* the gas-phase dissociation PH(NMe2) → PH + NMe2: B2GP-PLYP-D3(BJ)//ωB97X-D3(BJ) (remark: not checked against measurements) D_0 2.91 eV
* the gas-phase dissociation AlH(OSiH3) → AlH + SiH3O: CCSD(T)//ωB97X-D3(BJ) (remark: not checked against measurements) D_0 4.35 eV
* unimolecular decomposition of LaCl₂(NCO)(g) to LaCl(NCO)(g) and Cl(g): CCSD(T)//ωB97X-D3(BJ) (remark: not checked against measurements) D_0 5.29 eV
* unimolecular decomposition of SbCl₂Br(g) to SbClBr(g) and Cl(g): CCSD(T)//ωB97X-D3(BJ) (remark: not checked against measurements) D_0 3.31 eV
* Rh–NH₂ bond cleavage in gas-phase Rh(NH₂): r2SCAN-D4//ωB97X-D3(BJ) (remark: not checked against measurements; a ground state's spin is unsure; an atom's spin-orbit lowering may be too small) D_0 2.57 eV
* gas-phase dissociation W(CO)4(CNMe) → W(CO)4 + CNMe, CNMe: methyl isocyanide: PBE0-D3(BJ)//ωB97X-D3(BJ) (remark: not checked against measurements) D_0 2.25 eV
* unimolecular decomposition of GeH₃Br(g) to GeH₃(g) and Br(g): PBE0-D3(BJ)//ωB97X-D3(BJ) (remark: not checked against measurements) D_0 3.50 eV
* gas-phase dissociation SeMeCl → SeCl + CH3: r2SCAN-D4//ωB97X-D3(BJ) (remark: not checked against measurements) D_0 2.41 eV
* loss of PF₃ from Ni(CO)₂(PF₃) to give Ni(CO)₂ in the gas phase: PBE0-D3(BJ)//ωB97X-D3(BJ) (remark: not checked against measurements) D_0 1.32 eV
* the gas-phase dissociation Pd(OH) → Pd + OH: PBE0-D3(BJ)//ωB97X-D3(BJ) (remark: not checked against measurements) D_0 2.30 eV
* the gas-phase dissociation AlMe2Cl → AlMe2 + Cl: CCSD(T)//ωB97X-D3(BJ) (remark: not checked against measurements) D_0 5.28 eV
* gas-phase dissociation nBuNH2 → nPr + CH2NH2, parent molecule: butylamine: PBE0-D3(BJ)//ωB97X-D3(BJ) (remark: not checked against measurements) D_0 3.28 eV
* unimolecular decomposition of CHFI₂(g) to CHFI(g) and I(g): r2SCAN-D4//ωB97X-D3(BJ) (remark: not checked against measurements) D_0 1.94 eV
* gas-phase dissociation MgCl(OMe) → MgCl + OCH3: r2SCAN-D4//ωB97X-D3(BJ) (remark: not checked against measurements) D_0 3.76 eV
* gas-phase dissociation Mo(PhEt) → Mo + PhEt, PhEt: ethylbenzene: ωB97M-V//ωB97X-D3(BJ) (remark: not checked against measurements) D_0 1.23 eV
* gas-phase dissociation 4-ClC6H4NH2 → C6H4Cl (SMILES Clc1cc[c]cc1) + NH2, parent molecule: 4-chloroaniline: PBE0-D3(BJ)//ωB97X-D3(BJ) (remark: not checked against measurements) D_0 4.43 eV